DFT results

Mo$_2$CrWB$_{16}$ (P-1, #2) by r²SCAN (remark: doubtful: it includes the strain energy of another functional's geometry) -> ΔH$_{mix}$ relative to MoCrB$_8$ (C2/m) and MoWB$_8$ (C2/m) 6.078 meV per atom